Calculated properties

YFeGe (space group I4/mmm)
functional: SevenNet-l3i5 (machine-learned potential)
enthalpy of formation: -0.59 eV/atom